DFT results

r2SCAN meta-GGA gives ordered Ta0.5Nb0.5Sb (space group Imm2, no. 44) an enthalpy of formation of -0.11 eV per atom. DFT (PBEsol) gives As4Ga5InSb2 (space group Pm, no. 6) an enthalpy of formation of -0.19 eV per atom. PW91 predicts that ordered KSnP0.5Sb0.5 (space group P3m1, no. 156) (remark: doubtful: it includes the strain energy of another functional's geometry) has an enthalpy of formation of -0.34 eV per atom. PBE+D3 gives Na2AuP (space group Cmcm) an enthalpy of formation of -0.44 eV per atom.